Simulation summary

Task: estimate the r²SCAN result for Ba3Mg2As2F4 in I4/mmm.
Answer: shear modulus G 29 GPa and E-modulus 74 GPa

Q: What does r²SCAN give for Ta6AuIn in F4132?
A: The shear modulus G is 66.2 GPa and the E-modulus is 179 GPa.

Task: estimate the r²SCAN+rVV10 result for triclinic MgAl14O30N2H6 in No. 2.
Answer: shear modulus G 59 GPa and E-modulus 149 GPa

Task: estimate the r²SCAN result for orthorhombic Sn2Rb2O3 in No. 62.
Answer: shear modulus G 9 GPa and E-modulus 23 GPa